crystal; space group; theory; states at the Fermi level [per eV per atom]
FeIr3Ru2; P2_1/m; DFT-r2SCAN; 0.94
C3NiZr4; P6_3/mmc; DFT-r2SCAN; 0.22
AsSYb; Pnma; DFT-r2SCAN; 1.36
Ti; Fmmm; DFT-r2SCAN; 1.12